Computed values

Task: estimate the PBEsol result for the band of the symmetric N-C stretch of CH3 bonded to N (2 modes per cell) at the reacting site after the step O-H* + Mo(NMe2)4 → O-Mo(NMe2)3* + HNMe2 on α-cristobalite SiO2(101) with 4.9 single silanols per nm² (1.6 nm² cell) (remark: not checked against measurements; the product may have lower forms; rough, from few k-points).
Answer: infrared intensity (per cell, summed over both in-plane directions) 55 km/mol

Task: estimate the r2SCAN result for a S–Al defect pair (S_Ge–Al_Ge) in Ge (net magnetization 0 μB (q = +1), 1 μB (q = 0)) (remark: depends on the cell's size; such values missed their lab check).
Answer: relaxation energy (charge +1, from the geometry of charge 0) 0.03 eV, Huang Rhys factor (charge +1, from the geometry of charge 0) 1.9, effective phonon energy (charge +1, along the +1/0 configuration coordinate) 15 meV, relaxation energy (charge 0, from the geometry of charge +1) 0.02 eV, Huang Rhys factor (charge 0, from the geometry of charge +1) 1.7 and effective phonon energy (charge 0, along the +1/0 configuration coordinate) 13 meV

Task: estimate the TASK on r²SCAN geometries result for Al-substituted CdTe (F-43m, 6.25% Al occupancy on the Cd site, 9.0×10²⁰ cm⁻³) (periodic dopant array, charge state q = 0, cell fixed to the undoped r2SCAN+rVV10 lattice, no SOC) (remark: not checked against measurements).
Answer: number of free electrons per dopant 1

Task: estimate the r2SCAN result for Ru (Fm-3m) (shear plane (110), shear direction [1-10], remaining stresses zero).
Answer: distance between the Ru-Ru neighbours that the load stretches most (at 0% shear strain) 2.676 Å, distance between the Ru-Ru neighbours that the load stretches most (at 1.4% shear strain) 2.686 Å, distance between the Ru-Ru neighbours that the load stretches most (at 3.5% shear strain) 2.700 Å, distance between the Ru-Ru neighbours that the load stretches most (at 7% shear strain) 2.726 Å and distance between the Ru-Ru neighbours that the load stretches most (at 10.5% shear strain) 2.753 Å

Q: What does r2SCAN give for a Zn atom (bonded to 4 O; 3.99 Å from the defect) at interstitial H (charge -1; as H on metal; nearest metals Ga at 1.5 Å, Zn at 2.8 Å, Zn at 2.9 Å, Ga at 3.1 Å and Ga at 3.2 Å) in amorphous Ga-Zn-O with Ga:Zn = 1:1 (remark: such values missed their lab check; a learned potential made the glass; usually not the lowest form at this charge; the sign means little, as η is near 1)?
A: The quadrupole coupling C_Q of ⁶⁷Zn is 25.4 MHz and the field-gradient asymmetry η is 0.97.

Task: estimate the HISS result for a N-on-O substitution (N_O) in theta-Al2O3 (3-fold Al-coordinated O site, mean distance 1.79 Å, total magnetic moment 0 μB for q = +1 and 1 μB for q = 0).
Answer: mass-weighted displacement ΔQ between the charge states (+1/0) 3.52 amu^½ Å and largest displacement of an atom between the charge states (+1/0) 0.54 Å

Task: estimate the HSE06 result for Al on Si's site with added H near the interface of nitrided SiO2 on 4H-SiC(11-20) (d = 2.1 Å into 4H-SiC from interface 1) (remark: one site in one model; one charge is only metastable; its depth differs with its charge; this method missed its lab check).
Answer: transition level above valence band of 4H-SiC (0/-2) 3.56 eV

Q: What does collision-limit rate theory on r²SCAN-D4//ωB97X-D3(BJ) give for the reaction of Ru(CH3O)F4 with CH3OH to form Ru(CH3O)2F3 and HF in the gas phase (remark: the same calculation in ωB97M-V missed its lab check on rates; no saddle was found, and the real rate may be far lower; a ground state's spin is unsure; needs a change of spin, so may be far slower)?
A: The log10 of an upper bound on the rate constant in cm³ molecule⁻¹ s⁻¹ (100 °C, quartet path, high-pressure limit) is -10.8, the log10 of an upper bound on the rate constant in cm³ molecule⁻¹ s⁻¹ (200 °C, quartet path, high-pressure limit) is -10.8, the log10 of an upper bound on the rate constant in cm³ molecule⁻¹ s⁻¹ (300 °C, quartet path, high-pressure limit) is -10.8 and the log10 of an upper bound on the rate constant in cm³ molecule⁻¹ s⁻¹ (400 °C, quartet path, high-pressure limit) is -10.8.

Q: What does r²SCAN ΔSCF on r²SCAN+rVV10 geometries give for a C atom (in C3H10NSi; bonded to 3 H and Si; one of 3 alike) of reacted SiMe3(NHSiMe3) (split into C3H9Si (on O) and C3H10NSi (on Zr)) on clean monoclinic ZrO2(-111) surface (adsorption density 0.75 nm⁻²) (remark: not checked against measurements; other products may be lower)?
A: The core-level C 1s binding-energy shift (relative to C bonded to 3 H and Si in gaseous SiMe3(NHSiMe3)) is -0.47 eV and the initial-state part of the C 1s shift (relative to C bonded to 3 H and Si in gaseous SiMe3(NHSiMe3)) is 0.49 eV.

Task: estimate the r2SCAN result for a C-on-O substitution (C_O) in ferroelectric orthorhombic HfO2 (4-fold Hf-coordinated O site, mean distance 2.18 Å, total magnetic moment 1 μB for q = -1 and 0 μB for q = -2) (remark: such energies were too low in their lab check).
Answer: vertical emission energy if radiative (electron capture at charge -1) 1.55 eV, vertical photoionization energy (electron release from charge -2) 3.54 eV, vertical emission energy if radiative (hole capture at charge -2) 1.39 eV and vertical photoionization energy (hole release from charge -1) 3.39 eV

Task: estimate the PBEsol result for diffusion of the interstitial C along the Σ7 (321)[-111] symmetric tilt grain boundary in CsCl-type NiAl (remark: not checked against measurements).
Answer: migration barrier (along [-111]) 1.07 eV, migration barrier (along [1-45]) 2.28 eV, migration barrier in the easiest direction minus the bulk's 0.64 eV and migration barrier in the easiest direction minus the bulk's, plus the segregation energy -1.11 eV

Q: What does HSE06 on r²SCAN geometries give for Ta-doped rutile GeO2 (P42/mnm) with 6.25% of the Ge sites substituted (2.2×10²¹ cm⁻³) (neutral dopants arranged periodically, fixed undoped r2SCAN cell, without spin-orbit interaction) (remark: not checked against measurements)?
A: The share of the conduction band edge on Ta is 0.9 % and the spin splitting of the conduction band edge (minority minus majority) is 0.014 eV.